amorphous TiSi2O6 network, one Ne atom, lowest-energy interstitial site of one cell, centre 3.12 Å from the nearest pristine host atom, shortest contact with the host Ne···O 3.12 Å, static configuration; r2SCAN+rVV10 (remark: a learned potential made the glass); Bader charge of Ne -0.01 e; largest displacement of an atom of the glass 0.02 Å; strain energy of the glass 0.00 eV